{"compound": "Pd3Te2", "space_group": "Cmcm", "method": "the RPA on two polymorphs (on r2SCAN's orbitals)", "RPA total-energy difference with respect to the other phase (positive if this one is higher) [meV/atom]": 28}